We ran DFT (r2SCAN) on the (110) surface of FeCo5Al4 [P4/mmm] and found that its work function is 4.9 eV.
When β-BiAsO₄ is calculated with HSE06 (on a learned potential's structures, which DFT didn't relax again where its forces were small, with any size correction from that potential's own relaxations, and in HSE06's lattice), the migration barrier for interstitial Cu along the easiest path, by HSE06 is 0.918 eV.
When ilmenite BiNaO₃ is calculated with hybrid DFT (HSE06), the computed least direct gap is 2.76 eV.
When Sn₃TeS₂ [P-3m1, No. 164] is calculated with vdW-DF3-opt2, the density is 5.66 g/cm³, the energy above competing phases is 45 meV/atom and the states at Fermi level is 0.01 per eV per atom.
When Co₂ZrB₂ [I4/mmm, No. 139] is calculated with DFT (r2SCAN), the shear modulus is 172 GPa and the Young's modulus is 417 GPa.
When the (0001) facet of Th₃P₂Te [P6₃/mmc, No. 194] is calculated with RPBE, the adsorption energy of H by RPBE is -1.00 eV, the adsorption energy of S by RPBE is -3.72 eV and the adsorption energy of H less that of S by RPBE is 2.73 eV.
We ran DFT (r2SCAN) on the (100) surface of Hf3TiC4 [Pm-3m] and found that its adsorption energy of whole CH4 in r2SCAN is -0.14 eV.
We ran r2SCAN+rVV10 on Bi₂Ag₃Cs₃ [R-3m, No. 166] (remark: with most of the surface rearranged) and found that its elongation of the equilibrium shape is 1, its flatness of the equilibrium shape is 1.47, its share of the equilibrium shape on its main form of face is 36 %, its mean surface energy of the equilibrium shape is 0.36 J/m², its formation energy of a 5 nm particle is -0.220 eV per atom and its sphericity of the equilibrium shape is 0.89.